{"compound": "V", "space_group": "Im-3m, #229", "method": "DFT (PBEsol)", "phonon-limited resistivity at 300 K [μΩ cm]": 24.2, "measured": "resistivity = 20.2 μΩ cm (300 K)"}
{"compound": "Ti2V2CN3", "space_group": "Cmmm, #65", "method": "DFT (PBEsol)", "phonon-limited resistivity at 300 K [μΩ cm]": 33.5}
{"compound": "Ca3Si5", "space_group": "P-62m, #189", "method": "r2SCAN meta-GGA", "phonon-limited resistivity at 300 K [μΩ cm]": 72.0}
{"compound": "Sr2PtAu", "space_group": "P4/mmm", "method": "r2SCAN meta-GGA", "phonon-limited resistivity at 300 K [μΩ cm]": 13.7}
{"compound": "W6PtAl", "space_group": "Pm-3, #200", "system": "at the lattice parameters of Nb6PtAl", "method": "r2SCAN meta-GGA", "phonon-limited resistivity at 300 K [μΩ cm]": 67.1}
{"compound": "BaMg2AgGa", "space_group": "I4mm, #107", "system": "at the lattice parameters of BaMg2InGa", "method": "DFT (PBEsol)", "phonon-limited resistivity at 300 K [μΩ cm]": 56.2}
{"compound": "HfZr2Cu", "space_group": "P4/mmm, #123", "system": "at the lattice parameters of HfZr2Ag", "method": "r2SCAN meta-GGA", "phonon-limited resistivity at 300 K [μΩ cm]": 44.1}
{"compound": "CaCdAg4", "space_group": "F-43m, #216", "method": "DFT (PBEsol)", "phonon-limited resistivity at 300 K [μΩ cm]": 14.2}
{"compound": "Sr2ScAlO6", "space_group": "Fm-3m, #225", "method": "r2SCAN meta-GGA", "phonon-limited resistivity at 300 K [μΩ cm]": 31.8}
{"compound": "YPt2Cu", "space_group": "P4/mmm, #123", "method": "DFT (PBEsol)", "phonon-limited resistivity at 300 K [μΩ cm]": 7.7}
{"compound": "β-Sn", "space_group": "I4_1/amd, #141", "system": "-3.6% axial strain along [100] at fixed cross-section", "method": "r2SCAN meta-GGA", "phonon-limited resistivity at 300 K [μΩ cm]": 9.8, "measured": "unstrained Sn (I41/amd): resistivity = 11.5 μΩ cm (293 K, bulk)"}
{"compound": "Ta2Nb4C3N3", "space_group": "P3m1", "method": "DFT (PBEsol)", "phonon-limited resistivity at 300 K [μΩ cm]": 38.2}
{"compound": "W2Cu3Zn", "space_group": "P4/mmm, #123", "system": "at the lattice parameters of W2Ir3Zn", "method": "DFT (PBEsol)", "phonon-limited resistivity at 300 K [μΩ cm]": 17.6}
{"compound": "SrMg6Y", "space_group": "P4/mmm", "system": "on the lattice of CaMg6Y", "method": "DFT (PBEsol)", "phonon-limited resistivity at 300 K [μΩ cm]": 21.6}
{"compound": "ZrTaSi", "space_group": "I4/mmm", "method": "r2SCAN meta-GGA", "phonon-limited resistivity at 300 K [μΩ cm]": 18.5}
{"compound": "alpha-Hf", "system": "+1% biaxial strain parallel to (10-10)", "method": "r2SCAN meta-GGA", "phonon-limited resistivity at 300 K [μΩ cm]": 28.9, "measured": "unstrained Hf (hcp, P63/mmc): resistivity = 32 μΩ cm"}
{"compound": "Mg2Ni3In", "space_group": "R-3m", "method": "DFT (PBEsol)", "phonon-limited resistivity at 300 K [μΩ cm]": 19.5}
{"compound": "TaN", "space_group": "Cmcm, #63", "method": "DFT (PBEsol)", "phonon-limited resistivity at 300 K [μΩ cm]": 16.3, "measured": "TaN (hexagonal): resistivity = 135 μΩ cm (293 K)"}
{"compound": "BaAl2PtSi", "space_group": "I4mm", "system": "on the lattice of BaMg2PtSi", "method": "r2SCAN meta-GGA", "phonon-limited resistivity at 300 K [μΩ cm]": 35.0}
{"compound": "BaPtZn", "space_group": "P63/mmc", "method": "r2SCAN meta-GGA", "phonon-limited resistivity at 300 K [μΩ cm]": 16.6}
{"compound": "LuRu2", "space_group": "Fd-3m", "method": "DFT (PBEsol)", "remark": "doubtful", "phonon-limited resistivity at 300 K [μΩ cm]": 69.0}
{"compound": "Mg2RuIn", "space_group": "Imm2, #44", "method": "DFT (PBEsol)", "phonon-limited resistivity at 300 K [μΩ cm]": 43.2}
{"compound": "TaOs3", "space_group": "Pm-3m, #221", "method": "r2SCAN meta-GGA", "phonon-limited resistivity at 300 K [μΩ cm]": 17.0}
{"compound": "TiPdZn2", "space_group": "Pmmn, #59", "method": "r2SCAN meta-GGA", "phonon-limited resistivity at 300 K [μΩ cm]": 46.3}
{"compound": "ZrCo2BSi", "space_group": "I4mm, #107", "method": "r2SCAN meta-GGA", "phonon-limited resistivity at 300 K [μΩ cm]": 18.1}
{"compound": "Ta2MoWC2", "space_group": "P3m1", "method": "r2SCAN meta-GGA", "phonon-limited resistivity at 300 K [μΩ cm]": 17.0}
{"compound": "Ti4Cu", "space_group": "I4/mmm, #139", "method": "DFT (PBEsol)", "phonon-limited resistivity at 300 K [μΩ cm]": 83.0}
{"compound": "IrAlCu2", "space_group": "P4mm, #99", "method": "DFT (PBEsol)", "phonon-limited resistivity at 300 K [μΩ cm]": 9.0}
{"compound": "PdGe", "space_group": "P4/nmm", "method": "DFT (PBEsol)", "phonon-limited resistivity at 300 K [μΩ cm]": 9.8, "measured": "PdGe (Pnma): resistivity = 13 μΩ cm (grown by annealing Pd film on undoped Ge(001))"}
{"compound": "ZrTa2Mo", "space_group": "P4/mmm, #123", "method": "DFT (PBEsol)", "phonon-limited resistivity at 300 K [μΩ cm]": 26.5}
{"compound": "CaZnAl", "space_group": "C2/m, #12", "method": "DFT (PBEsol)", "phonon-limited resistivity at 300 K [μΩ cm]": 24.3}
{"compound": "V4CN", "space_group": "C2/m, #12", "system": "at the lattice parameters of Ta4CN", "method": "DFT (PBEsol)", "phonon-limited resistivity at 300 K [μΩ cm]": 88.5}